r2SCAN+D4 run on ScSbSe₃ in P2₁/m finished: G = 16 GPa, Young's modulus of elasticity = 41 GPa
r²SCAN run on Nb2RuAl3 in P63/mmc finished: density = 6.59 g/cm^3, decomposition energy (negative if stable) = 23 meV/atom, atomization energy per atom = 5.53 eV/atom, density of states at the Fermi energy = 0.64 per eV per atom